Calculated properties

LiVTe2 (P63/mmc) | HSE06 | computed band gap E_g: 0.63 eV
SnSi3 (P3m1), +0.75% biaxial strain in the (0001) plane | B1WC (remark: doubtful) | computed band gap E_g: 0.71 eV
ordered Hg₀.₇₅Zn₀.₂₅S₀.₂₅Te₀.₇₅ (R3m, #160), biaxially strained by +2.4% in the (112̄0) plane | HISS | computed band gap E_g: 0.67 eV
In₂NP (P3m1, #156), biaxially strained by -0.75% in the (0001) plane | LAK | computed band gap E_g: 0.00 eV